Calculations on BaAu3Zn2 (space group Cmcm) with DFT-r2SCAN yield a size of the Zn NMR quadrupolar coupling CQ of 6.00 MHz and a highest ν_NQR(Zn) of 1.79 MHz.
With DFT-r2SCAN, we obtain for GaCr3N2 (space group Cmcm) a size of the N NMR quadrupolar coupling CQ of 0.132 MHz and a highest ν_NQR(N) of 0.126 MHz.
Calculations on Ga2Al (space group C2/m) with DFT-r2SCAN yield a size of the Al NMR quadrupolar coupling CQ of 0.938 MHz and a highest ν_NQR(Al) of 0.270 MHz.
Calculations on Sc2MgRh2 (space group Immm) with DFT-r2SCAN yield a size of the Mg NMR quadrupolar coupling CQ of 14.1 MHz, a highest ν_NQR(Mg) of 4.03 MHz, an electric field gradient (EFG) Vzz at rhodium nuclei of -12.5 ×10²¹ V/m² and an asymmetry parameter of the electric field gradient at Rh of 0.61.
With r2SCAN+U+rVV10, we obtain for NaLiCoCl4 (space group C2) a size of the Li NMR quadrupolar coupling CQ of 0.111 MHz, a highest ν_NQR(Li) of 0.056 MHz, an electric field gradient (EFG) Vzz at cobalt nuclei of 6.18 ×10²¹ V/m², an asymmetry parameter of the electric field gradient at Co of 0.60, a size of the Co NMR quadrupolar coupling CQ of 62.8 MHz and a highest ν_NQR(Co) of 12.9 MHz.
Calculations on TiVW4 (space group C2/m) with DFT-r2SCAN yield a size of the V NMR quadrupolar coupling CQ of 1.90 MHz and a highest ν_NQR(V) of 0.406 MHz.
Calculations on Nb3AlN (space group Cmcm) with DFT-r2SCAN yield a size of the N NMR quadrupolar coupling CQ of 0.664 MHz and a highest ν_NQR(N) of 0.632 MHz.
Calculations on LaCo2Ga3 (space group Cmcm) with DFT-r2SCAN yield a size of the Co NMR quadrupolar coupling CQ of 22.7 MHz and a highest ν_NQR(Co) of 4.85 MHz.
With DFT-r2SCAN, we obtain for HfMoGa2 (space group Pnma) a size of the Mo NMR quadrupolar coupling CQ of 3.38 MHz and a highest ν_NQR(Mo) of 0.953 MHz.
With r2SCAN+rVV10, we obtain for C2H7BF4N4O (space group P2_1/c) a size of the O NMR quadrupolar coupling CQ of 7.81 MHz and a highest ν_NQR(O) of 2.14 MHz.
Calculations on K2MgP2S6 (space group P2_1/c) with r2SCAN+rVV10 yield a size of the Mg NMR quadrupolar coupling CQ of 2.44 MHz, a highest ν_NQR(Mg) of 0.713 MHz, an electric field gradient (EFG) Vzz at phosphorus nuclei of -0.94 ×10²¹ V/m² and an asymmetry parameter of the electric field gradient at P of 0.38.
Calculations on Hf2MnAu (space group P4/mmm) with DFT-r2SCAN yield a size of the Mn NMR quadrupolar coupling CQ of 9.31 MHz and a highest ν_NQR(Mn) of 2.79 MHz.
Calculations on Zr4InGa (space group P4/mcc) with DFT-r2SCAN yield a size of the In NMR quadrupolar coupling CQ of 198 MHz, a highest ν_NQR(In) of 33.0 MHz, an electric field gradient (EFG) Vzz at gallium nuclei of 7.80 ×10²¹ V/m², an asymmetry parameter of the electric field gradient at Ga of 0.00, a size of the Ga NMR quadrupolar coupling CQ of 32.2 MHz and a highest ν_NQR(Ga) of 16.1 MHz.
With DFT-r2SCAN, we obtain for HfZrTiNi2Pd2As4 (space group Pm) a size of the Zr NMR quadrupolar coupling CQ of 9.49 MHz, a highest ν_NQR(Zr) of 2.79 MHz, an electric field gradient (EFG) Vzz at titanium nuclei of -1.20 ×10²¹ V/m², an asymmetry parameter of the electric field gradient at Ti of 0.52, a size of the Ti NMR quadrupolar coupling CQ of 7.19 MHz and a highest ν_NQR(Ti) of 1.50 MHz.
Calculations on BaTiS3 (barium titanium sulfide) (space group Cmc2_1) with DFT-r2SCAN yield a size of the Ti NMR quadrupolar coupling CQ of 15.2 MHz and a highest ν_NQR(Ti) of 3.05 MHz.
Calculations on Sr2MgPt3Ga4 (space group P-4m2) with DFT-r2SCAN yield a size of the Mg NMR quadrupolar coupling CQ of 1.25 MHz and a highest ν_NQR(Mg) of 0.376 MHz.